First-principles data

When Re on Sr's site in cubic SrTiO3 (Pm-3m) is calculated with DD-RSH-CAM, the d_min(Re–O), q = +5 is 1.66 Å, the Δr(Re) from the lattice site, q = +5 is 0.87 Å, the d_min(Re–O), q = +4 is 1.66 Å, the Δr(Re) from the lattice site, q = +4 is 0.83 Å, the d_min(Re–O), q = +2 is 1.90 Å and the Δr(Re) from the lattice site, q = +2 is 1.00 Å.